a vacuum-separated Hf0.5Zr0.5O2 (011) slab containing 8 cation layers and constructed from the monoclinic structure (space group P21/c) (alternately stacked Hf and Zr planes, 2 F replacing one O at a coverage of 3 substitution(s) per 38 Å² cell on each face) was studied in r2SCAN+rVV10 (remark: not checked against measurements), where its mean bond length of F bound to 2 cations (inside the film) equals 2.19 Å and its mean Bader charge of F bound to 2 cations (inside the film) equals -0.81 e.
Within r2SCAN+rVV10, a t-HfO2 (001) slab in vacuum (P42/nmc, 2 cation layers) (Miller indices refer to a 3.6 × 3.6 × 5.2 Å cell, 2 O per 25 Å² cell on each surface replaced by 2 F each) (remark: not checked against measurements; the film left that phase as it relaxed, and what it became depends on the search) is found to have an average bond length of 2-fold coordinated surface F of 2.09 angstrom, a mean net Bader charge of surface F coordinated to 2 metal atoms of -0.73 e, an average bond length of 3-fold coordinated surface O of 2.08 angstrom and a mean net Bader charge of surface O coordinated to 3 metal atoms of -1.31 e.
a cubic MgO (210) slab model (rock salt, Fm-3m, 16 cation layers, no substrate) (2×1 in-plane cell, uptake of 2 HF per face per 39 Å²) was studied in r2SCAN+rVV10 (remark: not checked against measurements), where its average bond length of 2-fold coordinated surface F equals 1.95 angstrom, its mean net Bader charge of surface F coordinated to 2 metal atoms equals -0.88 e, its average bond length of 5-fold coordinated surface O equals 2.06 angstrom, its mean net Bader charge of surface O coordinated to 5 metal atoms equals -1.65 e, its average M–OH bond length for surface OH coordinated to 4 cations equals 2.11 angstrom and its avg. OH Bader charge (at the surface, bound to 4 cations) equals -0.85 e.
Within r2SCAN+rVV10, a free-standing (011) slab of polar orthorhombic (Pca21) ZrO2 with 8 cation layers (substitutional N (positive side) and F (negative side) on O sites, 1 of each per 38 Å², polar c-axis) (remark: not checked against measurements) is found to have a mean bond distance from F to its 2 nearest-neighbor cations at the surface the polarization points away from of 2.21 angstrom, an average Bader charge of 2-fold cation-coordinated fluorine at the negatively polarized surface of -0.79 e, a mean bond distance from O to its 2 nearest-neighbor cations at the surface the polarization points away from of 2.03 angstrom, an average Bader charge of 2-fold cation-coordinated oxygen at the negatively polarized surface of -1.27 e, a mean bond distance from O to its 3 nearest-neighbor cations at the surface the polarization points away from of 2.12 angstrom and an average Bader charge of 3-fold cation-coordinated oxygen at the negatively polarized surface of -1.32 e.